Computed values

r2SCAN run on α-BLi₃N₂, Zn substituting for B, 1 in every 4 substituted finished: lattice constant a = 4.771 Å, lattice constant c = 5.221 Å, mean distance from the doped site to its 2 nearest neighbours = 1.754 Å, change in volume per atom = 7.383 %